DFT results

Formula  Functional  Softest optical mode frequency at q = 0 (negative if unstable) [1/cm]
L12 Ir3Ta  r2SCAN  124.7